First-principles data

PBEsol (partly with r2SCAN force constants) + T-matrix and Boltzmann transport predicts that Co at the Si position in 3C-carborundum (defect charge +1, carrier-phonon scattering not included) (remark: the same calculation in r2SCAN missed its lab check on dopants that give free carriers; the defect's scattering is probably a little low; may not be converged in the phonon mesh; from a small supercell, whose images affect the defect strongly) has a κL at 300 K with 1 × 10¹⁷ defects/cm³ of 482 W m-1 K-1, a κL at 300 K with 1 × 10¹⁸ defects/cm³ of 473 W m-1 K-1, a κ_lat(300 K) at a defect concentration of 1×10¹⁹ cm⁻³ of 412 W m-1 K-1, a lattice thermal conductivity at 300 K for a defect concentration of 1 × 10²⁰ cm⁻³ of 251 W m-1 K-1 and a lattice thermal conductivity at 300 K for a defect concentration of 1 × 10²¹ cm⁻³ of 115 W m-1 K-1.
HSE06 (partly with r2SCAN force constants) + T-matrix and Boltzmann transport predicts that F on O's site in rutile SnO2 [P42/mnm] (charge +1, no free-carrier scattering, 1e20 defects/cm³, averaged over directions) (remark: the same calculation in r2SCAN missed its lab check on dopants that give free carriers; the defect's scattering is probably a little low) has a phonon thermal conductivity at 300 K with defect-induced force-constant changes but no mass difference of 43.7 W m-1 K-1.
r2SCAN + T-matrix and Boltzmann transport gives Ca on In's site in ZnInGaO4 [R3m] (ordered model, charge -1, no free-carrier scattering, 1e20 defects/cm³, averaged over directions) (remark: this method missed its lab check on dopants that give free carriers; the defect's scattering is probably a little low; the real, disordered material conducts heat much less well) a lattice contribution to thermal conductivity at 300 K including boundary scattering with Lb = 20 nm of 5.44 W m-1 K-1, a lattice contribution to thermal conductivity at 300 K including boundary scattering with Lb = 100 nm of 9.63 W m-1 K-1 and a lattice contribution to thermal conductivity at 300 K including boundary scattering with Lb = 1000 nm of 16.3 W m-1 K-1.
HSE06 (partly with r2SCAN force constants) + T-matrix and Boltzmann transport predicts that C at the Mg position in cubic MgO (magnesium monoxide) [Fm-3m] (defect charge +2, C in a relaxed off-site position, scattering by free carriers excluded, 1e20 defects per cm³) (remark: the same calculation in r2SCAN missed its lab check on dopants that give free carriers; the defect's scattering is probably a little low) has a lattice contribution to thermal conductivity at 300 K including boundary scattering with Lb = 20 nm of 14.3 W m-1 K-1, a lattice contribution to thermal conductivity at 300 K including boundary scattering with Lb = 100 nm of 21.1 W m-1 K-1 and a lattice contribution to thermal conductivity at 300 K including boundary scattering with Lb = 1000 nm of 28.4 W m-1 K-1.
HSE06 (partly with r2SCAN force constants) + T-matrix and Boltzmann transport gives Ni on In's site in bixbyite In2O3 [Ia-3] (S6-symmetric In site, charge +1, no free-carrier scattering) (remark: the same calculation in r2SCAN missed its lab check on dopants that give free carriers; the defect's scattering is probably a little low; the change in the bonds probably reaches beyond the atoms calculated) a κL at 300 K with 1 × 10¹⁷ defects/cm³ of 12.8 W m-1 K-1, a κL at 300 K with 1 × 10¹⁸ defects/cm³ of 12.7 W m-1 K-1, a κ_lat(300 K) at a defect concentration of 1×10¹⁹ cm⁻³ of 12.7 W m-1 K-1, a lattice thermal conductivity at 300 K for a defect concentration of 1 × 10²⁰ cm⁻³ of 11.9 W m-1 K-1 and a lattice thermal conductivity at 300 K for a defect concentration of 1 × 10²¹ cm⁻³ of 8.76 W m-1 K-1.
PBEsol (partly with r2SCAN force constants) + T-matrix and Boltzmann transport gives Ca on Hf's site in monoclinic HfO2 [P21/c] (charge -2, no free-carrier scattering, averaged over directions) (remark: the same calculation in r2SCAN missed its lab check on dopants that give free carriers; the defect's scattering is probably a little low; the host's anharmonic force constants fit less well than usual) a κL at 300 K with 1 × 10¹⁷ defects/cm³ of 13.1 W m-1 K-1, a κL at 300 K with 1 × 10¹⁸ defects/cm³ of 13.1 W m-1 K-1, a κ_lat(300 K) at a defect concentration of 1×10¹⁹ cm⁻³ of 12.9 W m-1 K-1, a lattice thermal conductivity at 300 K for a defect concentration of 1 × 10²⁰ cm⁻³ of 11.6 W m-1 K-1 and a lattice thermal conductivity at 300 K for a defect concentration of 1 × 10²¹ cm⁻³ of 7.07 W m-1 K-1.
PBEsol (partly with r2SCAN force constants) + T-matrix and Boltzmann transport predicts that P at the Al position in w-aluminium nitride (uncharged defects at 1E20/cm3, mean over crystal directions) (remark: the same calculation in r2SCAN missed its lab check) has a LTC at 300 K with the defect modelled solely by its mass difference ΔM of 307 W m-1 K-1 and a phonon thermal conductivity at 300 K with defect-induced force-constant changes but no mass difference of 125 W m-1 K-1.
HSE06 (partly with r2SCAN force constants) + T-matrix and Boltzmann transport predicts that a C interstitial in cubic boron monoarsenide (defect charge +1, spin moment 1 μB, 1×10²⁰ defects per cm³, phonon-electron scattering not included) (remark: the same calculation in r2SCAN missed its lab check on dopants that give free carriers; leaves out scattering by the defect's spin or reorientation; from a small supercell, whose images affect the defect strongly) has a lattice contribution to thermal conductivity at 300 K including boundary scattering with Lb = 20 nm of 19.4 W m-1 K-1, a lattice contribution to thermal conductivity at 300 K including boundary scattering with Lb = 100 nm of 51.9 W m-1 K-1 and a lattice contribution to thermal conductivity at 300 K including boundary scattering with Lb = 1000 nm of 98.1 W m-1 K-1.
HSE06 (partly with r2SCAN force constants) + T-matrix and Boltzmann transport predicts that F at the N position in α-gallium mononitride (1×10²⁰ cm⁻³ neutral defects, fluorine relaxed off-site into a vacancy–interstitial-like configuration, averaged over crystal directions) (remark: the same calculation in r2SCAN missed its lab check; rough, as an atom is too loosely held to be harmonic) has a lattice contribution to thermal conductivity at 300 K including boundary scattering with Lb = 20 nm of 15.8 W m-1 K-1, a lattice contribution to thermal conductivity at 300 K including boundary scattering with Lb = 100 nm of 31.2 W m-1 K-1 and a lattice contribution to thermal conductivity at 300 K including boundary scattering with Lb = 1000 nm of 47.5 W m-1 K-1.
HSE06 (partly with r2SCAN force constants) + T-matrix and Boltzmann transport gives P at the Ga position in α-gallia [R-3c] (uncharged defects at 1E20/cm3, mean over crystal directions) (remark: the same calculation in r2SCAN missed its lab check) a lattice contribution to thermal conductivity at 300 K including boundary scattering with Lb = 20 nm of 5.13 W m-1 K-1, a lattice contribution to thermal conductivity at 300 K including boundary scattering with Lb = 100 nm of 7.54 W m-1 K-1 and a lattice contribution to thermal conductivity at 300 K including boundary scattering with Lb = 1000 nm of 10.8 W m-1 K-1.
HSE06 (partly with r2SCAN force constants) + T-matrix and Boltzmann transport predicts that Ga at the B position in cubic BN (boron nitride) [F-43m] (neutral charge state) (remark: the same calculation in r2SCAN missed its lab check) has a κL at 300 K with 1 × 10¹⁷ defects/cm³ of 900 W m-1 K-1, a κL at 300 K with 1 × 10¹⁸ defects/cm³ of 864 W m-1 K-1, a κ_lat(300 K) at a defect concentration of 1×10¹⁹ cm⁻³ of 708 W m-1 K-1, a lattice thermal conductivity at 300 K for a defect concentration of 1 × 10²⁰ cm⁻³ of 374 W m-1 K-1 and a lattice thermal conductivity at 300 K for a defect concentration of 1 × 10²¹ cm⁻³ of 117 W m-1 K-1.
PBEsol (partly with r2SCAN force constants) + T-matrix and Boltzmann transport gives Sn at the Si position in zincblende GeSi (ordered model, charge q = 0) (remark: the same calculation in r2SCAN missed its lab check; the real, disordered material conducts heat much less well) a κL at 300 K with 1 × 10¹⁷ defects/cm³ of 108 W m-1 K-1, a κL at 300 K with 1 × 10¹⁸ defects/cm³ of 103 W m-1 K-1, a κ_lat(300 K) at a defect concentration of 1×10¹⁹ cm⁻³ of 83.0 W m-1 K-1, a lattice thermal conductivity at 300 K for a defect concentration of 1 × 10²⁰ cm⁻³ of 48.6 W m-1 K-1 and a lattice thermal conductivity at 300 K for a defect concentration of 1 × 10²¹ cm⁻³ of 20.1 W m-1 K-1.